compound & system & functional & remark & result \\
\hline
Si$_2$H$_6$ on an a-Al$_2$O$_3$ slab with a surface density of 7.2 F per nm² & associative (non-dissociative) adsorption at 0.90 nm⁻² & HSE06-D3//r2SCAN+rVV10 & not checked against measurements; one small patch, and a learned potential made the glass; the surface is metastable, as it has a lower form & adsorption energy E$_{ads}$ (negative = exothermic) -0.71 eV \\
H$_2$(ads) on O-precovered Ru(10$\bar{1}$5) with an O areal density of 11.8 × 10^14 cm⁻² & surface cell area 1.35 nm² & optB88-vdW//rev-vdW-DF2 & the same calculation in rev-vdW-DF2 missed its lab check on clean surfaces; the search may have missed a lower arrangement of the layer & E$_{ads}$ (negative if bound) -0.25 eV \\
gaseous V(OiPr) & name: isopropoxovanadium & ωB97M-V without VV10//ωB97X-D3(BJ) & - & magnitude of the dipole moment 1.24 D \\
β-Ga2O3 (C2/m) with Al on 2.5% of the Ga sites (9.5×10²⁰ cm⁻³) & periodic array of neutral dopants, site beside 6 O, at the undoped r2SCAN lattice, site symmetry m, no spin-orbit coupling & HSE06 on r2SCAN geometries & not checked against measurements; another form is close in energy, and other methods may prefer it & number of free carriers per dopant atom in the host bands 0.00; calculated doped-supercell band gap (filled to empty bands, sampled k-points) 4.161 eV \\
amorphous In-Zn-O with In:Zn = 1:3 & Zn atom (bonded to 4 O; 2.92 Å from the defect) at an O vacancy (charge +2; the missing O was bonded to 4 In; nearest metals In at 2.2 Å, In at 2.5 Å, In at 2.6 Å, In at 2.6 Å and Zn at 2.9 Å) & r2SCAN & such values missed their lab check; a learned potential made the glass; the sign means little, as η is near 1 & ⁶⁷Zn quadrupole coupling C_Q (eQV_zz/h) -14.8 MHz; asymmetry parameter of the nuclear quadrupole interaction 0.90 \\
dried amorphous SiO2, with strained, exposed Si and 1.4 free OH per nm² & C atom (bonded to 3 H and N; one of 2 alike) of intact adsorbed SiMe3(NMe2), coverage 0.69 per nm² & r2SCAN+rVV10 & one small patch, and a learned potential made the glass; the surface is metastable, as it has a lower form & shortest C–H bond length 1.08 Å; longest C–H bond length 1.09 Å; internuclear distance of the carbon-nitrogen bond 1.50 Å; height along the surface normal, measured from the adsorbate-free slab's topmost heavy atom 0.9 Å \\
a-InGaZnO (In:Ga:Zn = 4:2:3) & O atom (neighbours Zn at 1.98 Å (which has 4 O), Zn at 2.03 Å (4 O), In at 2.15 Å (5 O), In at 2.28 Å (4 O); 2.82 Å from the defect) at an O vacancy (charge 0; the missing O was bonded to 2 In and 2 Zn; nearest metals In at 2.1 Å, Zn at 2.1 Å, Zn at 2.6 Å, In at 3.2 Å and In at 3.5 Å) & LAK ΔSCF on r2SCAN geometries & not checked against measurements; a learned potential made the glass; it may ionize in a larger cell; includes a lasting rearrangement of the glass & ΔBE(O 1s) relative to the O mean in the defect-free film -0.21 eV \\
bare (100) face of TiN & MoO2Br2 adsorbed on a full inhibitor layer of butanethiol (bound by BuSH → C4H9S* + ½ H2; 5.6 per nm²), less one molecule per cell,, 1.78 nm² supercell & rev-vdW-DF2//r2SCAN+rVV10 & not checked against measurements; it binds more strongly between the inhibitors; its electronic state is in doubt; the reference layer relaxed to a lower form & E$_{ads}$ of the molecule (negative = bound) -0.40 eV \\
free-standing monolayer h-BN with a single N vacancy & 71 atoms per periodic cell of the layer & r2SCAN+rVV10 & - & highest filled level relative to the vacuum (upper face) -3.67 eV; lowest empty level relative to the vacuum (upper face) -2.22 eV \\
(0001) slab in vacuum with 6 cation layers cleaved from bulk wurtzite GaN (space group P6_3mc) & 2×2 supercell, 3 F⁻ adsorbed on the positive surface and as many H⁺ on the negative surface per 35 Å² cell & r2SCAN+rVV10 & not checked against measurements & relaxation of the metal-layer spacing d_1,2 compared with the bulk crystal (first layer on the positive side of the polarization) -0.1 %; relaxation of the metal-layer spacing d_2,3 compared with the bulk crystal (first layer on the positive side of the polarization) -0.1 %; relaxation of the metal-layer spacing d_3,4 compared with the bulk crystal (first layer on the positive side of the polarization) -0.1 %; relaxation of the metal-layer spacing d_4,5 compared with the bulk crystal (first layer on the positive side of the polarization) 0.0 %; relaxation of the metal-layer spacing d_5,6 compared with the bulk crystal (first layer on the positive side of the polarization) 0.2 % \\
amorphous ZrSi (a-ZrSi) & melted and then quenched & r2SCAN on PBEsol geometries & a learned potential made the glass & Fermi-level density of states 0.49 states/(eV atom); energy above the Cmcm crystal 0.348 eV/atom \\
amorphous InGaZnO4 of low density (5.53 g/cm³) & In atom (bonded to 6 O; 2.72 Å from the defect) at interstitial H (charge +1; as a hydroxyl; nearest metals In at 2.7 Å, In at 2.7 Å, Ga at 2.9 Å, In at 3.6 Å and Ga at 4.0 Å) & r2SCAN & not checked against measurements; a learned potential made the glass; without the cell's charged background, about 0.2 eV higher per unit of positive charge; with the core hole its sign may differ & ΔE$_B$(In 1s, initial state) with respect to the pristine-film In average 0.51 eV; In 1s binding energy shift in the initial-state approximation, relative to the same atom without the defect 0.04 eV \\
aqueous [Cu(S2O3)(H2O)3] & square pyramidal, doublet, ligand bound by 1 S and 1 sulfuryl O; ligand, in any protonation state: thiosulfate & B3LYP-D4/C-PCM with no outer waters & - & bond distance d(O–H) for the H with the most positive atomic charge 0.972 Å; vibrational ZPE 231.4 kJ/mol; number of atoms directly bonded to the copper atom 5 \\
anatase cell of 8 TiO$_2$ units with 1 Er and 1 Ta occupying Ti positions & most stable of the configurations tested, unstressed, P1 space group & r2SCAN+rVV10 & not checked against measurements & effective coordination number (ECoN) of Er 5.8; maximum Er displacement from the ideal position 0.06 Å; mean tantalum–ligand distance 1.972 Å; shortest Ta bond length 1.921 Å; effective coordination number (ECoN) of Ta 5.9; maximum Ta displacement from the ideal position 0.13 Å \\
a-InGaZnO (In:Ga:Zn = 4:1:1) & O atom (bonded to 3 In and 1 Zn at 2.10 to 2.26 Å), defect-free quenched configuration #3 & LAK on r2SCAN geometries & such values missed their lab check; a learned potential made the glass & C_Q(¹⁷O) 2.23 MHz \\
reaction MoCp(CO)2(NO)* → Mo(CO)2(NO)* + (Cp)* on Mo(110) precovered with 1.1 (Cp) per nm² & surface cell area 1.75 nm² & harmonic transition-state theory on r2SCAN+rVV10//rev-vdW-DF2 & the same calculation in rev-vdW-DF2 missed its lab check on clean surfaces' barriers; it may split as it lands; DFT didn't follow the whole path; may be too fast, as any rise to the separated fragments isn't counted & log10 k$_{fwd}$ (s⁻¹) at 200 °C -15.0; log10 k$_{fwd}$ (s⁻¹) at 300 °C -10.0; log10 k$_{fwd}$ (s⁻¹) at 400 °C -6.4 \\